First-principles data

Calculations on the (310) surface of KPt4Si4 (I422) with DFT-r2SCAN yield a surface energy of 1.06 J m⁻².

Calculations on the (101) surface of NaHf3N4 (C2/m) with DFT-r2SCAN yield a surface energy of 1.24 J m⁻².

With DFT-r2SCAN, we obtain for the (100) surface of ScMo (Fd-3m) a surface energy of 1.53 J m⁻².

With DFT-r2SCAN, we obtain for the (210) surface of Co2GeO4 (Fd-3m) a surface energy of 1.39 J m⁻².